Simulation summary

[SevenNet-l3i5 (machine-learned potential)] ScTi4Ir5 intermetallic [P4/mmm, tetragonal]: energy of formation = -0.93 eV per atom